Zn diffusing interstitially in cubic scandium oxide (space group Ia-3, #206) (path: the lowest for long-range travel, charge +2) was studied in r2SCAN (remark: not checked against measurements), where its migration barrier equals 0.76 eV, its migration volume (positive if pressure raises the barrier) equals 5.3 Å³, its slope of the migration barrier with tensile biaxial strain in the (001) plane (minimum over orientations) equals -98 meV/%, its slope of the migration barrier with tensile biaxial strain in the (001) plane (maximum over orientations) equals -38 meV/%, its slope of the migration barrier with tensile strain under uniaxial stress along [110] (minimum over orientations) equals -82 meV/% and its slope of the migration barrier with tensile strain under uniaxial stress along [110] (maximum over orientations) equals 39 meV/%.